According to hybrid DFT (HSE06), La$_2$InN (Cmcm) (remark: without scattering by electrons; metallic, and in good metals electrons carry most of the heat; the lattice part leaves out scattering by electrons, so may be too high) has an aa component of the lattice thermal conductivity tensor at room temperature (phonon Boltzmann equation, DFT-HSE06) of 2.90 W/m·K, a κ$_L$ along b at room temperature (BTE, HSE06) of 1.71 W/m·K, a HSE06 κ$_{ph}$(300 K) along the crystallographic c axis from the Peierls–Boltzmann equation of 3.93 W/m·K, a mean lattice contribution to the thermal conductivity at room temperature with all elements monoisotopic (Boltzmann equation, HSE06) of 2.85 W/m·K and a largest principal value of the lattice thermal conductivity tensor at room temperature (HSE06, phonon BTE) of 3.93 W/m·K.
At the hybrid DFT (HSE06) level, Hg$_2$SnSiP$_4$ (I$\bar{4}$) (temperature: 300) shows a largest principal value of the lattice thermal conductivity tensor at room temperature (HSE06, phonon BTE) of 3.07 W/m·K, a mean lattice contribution to the thermal conductivity at room temperature with all elements monoisotopic (Boltzmann equation, HSE06) of 2.97 W/m·K, a relative contribution of four-phonon processes to the scattering of heat-carrying modes at room temperature, from the Boltzmann transport equation with HSE06 of 24.2 %, a HSE06 BTE mean free path Λ$_{50}$ at 50% thermal conductivity accumulation at room temperature of 166.3 nm, an aa component of the lattice thermal conductivity tensor at room temperature (phonon Boltzmann equation, DFT-HSE06) of 3.07 W/m·K and a κ$_L$ along b at room temperature (BTE, HSE06) of 3.07 W/m·K.
According to hybrid DFT (HSE06), MgGeTeO6 (P-31c) has a ΔE$_f$ of -1.65 eV atom⁻¹.
According to DFT (r2SCAN), Li$_4$RhH$_4$ (I4/m) has a compression modulus of 42 GPa.